When NbOI3 (C2/m) is calculated with rVV10, the E$_{form}$ is -1.45 eV/atom.

We ran r2SCAN meta-GGA on intermetallic Ag$_{2}$Zn (#139) (remark: without LO-TO splitting) and found that its maximum zone-center phonon frequency (no LO-TO splitting) is 167 cm⁻¹.

We ran BEEF-vdW on sodium barium tantalum oxide (NaBaTa$_{2}$O$_{6}$) (#123) and found that its computed energy band gap is 0.00 eV.

We ran HSE06 hybrid DFT on titanium gallium nitride (TiGaN$_{2}$) (#160) and found that its E$_{form}$ is -0.97 eV/atom.

We ran r2SCAN+rVV10 on HgMn$_{3}$Se$_{3}$Te (#156) (remark: not the ground state) and found that its reciprocal of the direction-averaged inverse hole effective mass is 0.189 m0 and its largest single-site spin moment (m$_{max}$) is 4.556 μB.

We ran PET-OMAD-S (machine-learned potential) on ScGa2N3 (Imm2) (remark: without LO-TO splitting) and found that its maximum zone-center phonon frequency (no LO-TO splitting) is 624 cm⁻¹.

When Al$_{2}$NP (#115) (-2.4% uniaxial strain along [100], other dimensions held) is calculated with TASK (remark: doubtful: the average over energy may be far from the value at the Fermi level itself, and can even change the other way), the near-Fermi-level density of states (DOS, window half-width ≈ 0.2 eV) is 0.057 states/eV per atom.

When scandium indium nitride (Sc$_{4}$InN$_{5}$) (#71) is calculated with DFT (PBEsol), the incompressibility is 206 GPa.

We ran r2SCAN meta-GGA on intermetallic TaTiMo$_{3}$ (#107) and found that its ρ(300 K) is 11.4 μΩ cm.

We ran HSE06 hybrid DFT on GaAlNP (#160) (at 6 GPa) and found that its computed energy band gap is 0.00 eV.

When intermetallic Au$_{5}$Sn$_{2}$ (#123) is calculated with DFT (PBEsol), the near-Fermi-level density of states (DOS, window half-width ≈ 0.2 eV) is 0.285 states/eV per atom, the modulus of rigidity (Hill average) is 18.57 GPa, the modulus of elasticity (Hill average) is 52.79 GPa, the stiffness matrix element C11 is 125.3 GPa, the stiffness matrix element C12 is 106.4 GPa and the stiffness matrix element C13 is 102.9 GPa.

When molybdenum tantalum tin selenide (MoTaSnSe$_{6}$) (#156) is calculated with rVV10, the near-Fermi-level density of states (DOS, window half-width ≈ 0.2 eV) is 0.458 states/eV per atom, the modulus of rigidity (Hill average) is 23.24 GPa, the modulus of elasticity (Hill average) is 58.59 GPa, the stiffness matrix element C11 is 112.9 GPa, the stiffness matrix element C12 is 28.65 GPa and the stiffness matrix element C13 is 17.99 GPa.

When MgCdSi$_{2}$P$_{4}$ (#82) (+1.2% biaxial strain in the (001) plane) is calculated with TASK, the computed lowest direct bandgap is 2.133 eV.

We ran PBEsol+D4+SOC on RbK4AuSb2 (R-3m) and found that its electron effective mass is 0.21 m0.

When intermetallic V$_{9}$Ti$_{2}$Re (#65) is calculated with HSE06 hybrid DFT, the computed energy band gap is 0.00 eV.

We ran rev-vdW-DF2 on ε-InSe (#187) (-1% uniaxial strain along [0001]) and found that its cell volume per atom is 29.7 A^3/atom.